Simulation summary

* α-cristobalite SiO₂(101) surface with 4.9 single silanol groups per nm², O atom (in a molecule with no bond to the surface; bonded to C and Si; one of 2 alike) of intact adsorbed (3-aminopropyl)triethoxysilane, adsorbate coverage of 0.61 per nm²: r²SCAN ΔSCF on r²SCAN+rVV10 geometries (remark: its lab check passed, but had no case like this) O 1s binding energy (referenced to the vacuum level of the adsorbate-free surface, calibrated to one measured line) 537.47 eV, O 1s BE shift from the substrate signal -0.50 eV, O 1s XPS shift due to initial-state effects, measured from the substrate's own peak -0.42 eV, core-hole screening contribution to the O 1s BE shift relative to the substrate signal -0.08 eV